First-principles data

Compound  System  Method  Remark  Result
reaction Mo((CH3)3CN)2Cl2(g) + 9 H2O2(g) → Mo(s) + 2 CH3CN(g) + 4 CO(g) + 2 HCl(g) + 14 H2O(g)  -  ωB97M(2) with measured sublimation enthalpies  the same calculation in ωB97M-V missed its lab check  ΔH$_{rxn}$(298 K) -23.27 eV
NaCl-type AlN with 25% Mg and 25% Ti substitution on the cation sublattice  cell and ions relaxed to zero stress, single Al$_{24}$Mg$_{12}$Ti$_{12}$N$_{48}$ SQS cell  LDA  not checked against measurements  lattice constant a 4.123 angstrom
indium gallium oxide (amorphous, 3 In per 1 Ga)  O atom (bonded to 3 In; 3.67 Å from the defect) at interstitial H (charge -1; as a hydroxyl; nearest metals In at 2.5 Å, In at 2.5 Å, In at 2.8 Å, In at 3.0 Å and In at 3.1 Å)  r2SCAN  not checked against measurements; a learned potential made the glass; it may ionize in a larger cell; metals trap two of the electrons, and in HSE06 such forms are almost never as stable as charge +1; includes a lasting rearrangement of the glass; without the cell's charged background, about 0.2 eV higher per unit of positive charge; with the core hole its sign may differ  O 1s binding energy shift in the initial-state approximation, relative to the O mean in the pristine film -0.35 eV; initial-state oxygen 1s core-electron binding energy minus that of the same atom without the defect -0.13 eV
unsupported ($\bar{1}$11) nanosheet comprising 5 cationic layers of m-Hf$_{0.5}$Zr$_{0.5}$O$_2$ (P21/c)  Hf and Zr occupying alternate planes, relaxed in-plane cell vectors, as-cleaved areas used, adsorbate-free  r2SCAN+rVV10  not checked against measurements  γ$_{surf}$ (mean of both faces) 1.4 J/m^2; E − E(bulk monoclinic P21/c) 383.8 meV per cation; unsigned vacuum potential jump ΔV$_{vac}$ between opposite faces 0.02 eV
wz-GaN with a cation-site Sc concentration of 25%  (0001) epitaxial film, -2% biaxial strain, alloy modeled by one Ga$_{36}$Sc$_{12}$N$_{48}$ SQS  r2SCAN  not checked against measurements  longitudinal wave velocity along the c axis at constant electric displacement 7.69 km s⁻¹
gaseous GaCl2(NSi2H6)  name: dichloro(disilylamido)gallium  B2GP-PLYP-D3(BJ)//ωB97X-D3(BJ)  not checked against measurements  adiabatic IE 9.44 eV; vertical first electron affinity 0.16 eV; EA_adiab 1.63 eV; negative-ion vertical detachment energy 3.04 eV
ZnO (hexagonal, P63mc) with 2.78% F occupancy on the O site (1.2×10²¹ cm⁻³)  neutral dopants on a regular lattice, r2SCAN cell of the dopant-free crystal  r2SCAN  the same calculation in HSE06 missed its lab check  SOC-induced change in the optical effective mass (undoped host, rigid-band approximation, same electron concentration) 0.0 %
SrTiO$_3$ (perovskite, 8 f.u.) with Sc-for-Ti substitution (×2) and O vacancy (×1)  most stable of the configurations tested, unstressed, P1 space group  r2SCAN+rVV10  not checked against measurements  largest O displacement magnitude u$_{max}$ from ideal positions 0.56 angstrom